Computed values

Task: estimate the HSE06-D3(BJ)//r²SCAN+rVV10 result for the reaction O-BCl2* + H2O → O-BCl(OH)* + HCl (co-reactant's ligand exchange; following O-H* + BCl3 → O-BCl2* + HCl; the grafted B is bonded to one O of the surface) on (0001) surface of α-Al$_2$O$_3$, hydroxylated with 15.3 bridging OH per nm² (cell area 1.37 nm²) (remark: not checked against measurements).
Answer: E$_{ads}$ before reaction (negative = bound) -0.66 eV, ΔE$_{rxn}$ (separated reactants → separated products) -0.57 eV, final-state energy with the by-product desorbed, referenced to the isolated reactants (best site found) -0.67 eV, reaction energy from isolated reactants to adsorbed products (before desorption) -1.03 eV and volatile by-product desorption energy 0.47 eV

Task: estimate the r²SCAN with half a core hole result for the mean spectrum of 8 random O atoms in Ga-Zn-O in the amorphous phase (Ga:Zn at. ratio 1:1) (defect-free, melt-quenched sample 7, broadened by 1 eV, energy scale aligned to the experimental peak of ZnO) (remark: not checked against measurements; a learned potential made the glass).
Answer: O K-edge peak absorption cross section (single peak) 1.12 Mb

Task: estimate the r²SCAN on r²SCAN+rVV10 geometries result for a Si atom (bonded to 3 H and Si, and to 2 O of the surface) of intact adsorbed Si2H6 on hydroxylated monoclinic ZrO2(-111), with 4.5 bridging OH per nm² (coverage 0.75 per nm²) (remark: a bond of the surface opens).
Answer: ground-state QTAIM charge of Si 2.66 e, Si Bader charge (core-hole state, incl. hole charge) 1.46 e and adsorbate Bader electron gain in the core-hole state (overstates charge transfer) 0.41

Task: estimate the PBE0-D3(BJ) on r²SCAN+rVV10 geometries result for the reaction Sn-O + H2O → Sn-OH + H-O of one molecule with one Sn-O bond in SnO$_2$ in non-crystalline form (attack on Sn bonded to 6 O, cleaving one typical 2.05 Å bond to O that links 3 Sn, at 102° and 130° to that bond) (remark: barely checked against measurements; a learned potential made the glass; other bonds change too; probably about 0.2 eV too low, to judge by coupled cluster on molecules; the search is unsure in glasses with a metal; the attacked bond doesn't fully break; includes a lasting rearrangement of the glass).
Answer: ΔE‡ (relative to the separated gas molecule and glass) 1.26 eV

Q: What does ωB97X-D3(BJ) give for the gas-phase formation of Nb(CH$_3$)$_3$ClI and HCl from Nb(CH$_3$)$_3$Cl$_2$ and HI by protonolysis?
A: The ΔS$_r$(T = 298 K, P = 1 bar) is 5.0 J/(mol K) and the change in zero-point energy on reaction is 2.0 kJ/mol.

Q: What does optB88-vdW//rev-vdW-DF2 give for the reaction 1/2 [Cu(iPr-amd)]2(g) + 7/2 [AlH(CH3)2]2(g) → CuAl2(s) + Al(iPr-amd)(CH3)2(g) + 4 Al(CH3)3(g) + 7/2 H2(g) (iPr-amd: N,N'-diisopropylacetamidinate) (remark: this method missed its lab check, putting depositions too far uphill)?
A: The electronic energy of reaction is 0.14 eV, the Δ$_r$G at 200 °C, p$_i$ = 1 bar for every gas is -3.15 eV, the Δ$_r$G at 300 °C, p$_i$ = 1 bar for every gas is -3.78 eV and the Δ$_r$G at 400 °C, p$_i$ = 1 bar for every gas is -4.42 eV.

Task: estimate the r²SCAN+rVV10 result for the etch step *InF3 + *O + HF(g) + HF(g) → *InF3-F + *O-H + HF(g) (HF splitting its H-F bond over InF3 and O, with a second HF as the proton's relay) on fluorinated bixbyite-phase In$_2$O$_3$(111), surface F density 10.1 nm⁻² (at a site with one In that starts bonded to O at 2.09, O at 2.17, O at 2.29, F at 2.11, F at 2.16 and F at 2.24 Å, 1.78 nm² cell) (remark: one edge is a state of the slab's back; the saddle covers only a later part of the step; the surface has many forms, and lower ones may exist).
Answer: calculated band gap of the thin slab at the transition state, including surface states 1.53 eV

Q: What does r²SCAN+rVV10 on rescaled r²SCAN geometries give for the bound Cl–vacancy pair, with the vacancy on the Ti site, in titanium diboride (TiB$_2$) (space group No. 191) (Cl coordination: 6 B + 2 Ti, incl. E$_f$ of the Ti vacancy, μ_Cl from Cl$_2$(g), μ_Ti from elemental Ti) (remark: not checked against measurements)?
A: The solution energy without ZPE correction is 10.33 eV and the energy of dissolution (r2SCAN ZPVE included) is 10.36 eV.